Computed values

formula & space group & functional & result \\
\hline
Nb3S2O2 & Pm & PBE & volume 17 Å³ per atom \\
Cd3HgCl5Br3 & Cm & PBE+D3(BJ) & lattice constant a 16.48 Å; lattice constant b 3.936 Å; lattice constant c 12.26 Å; density 4.923 g/cm³; mean distance to the nearest neighbour 2.697 Å; β of the conventional cell 125.9 ° \\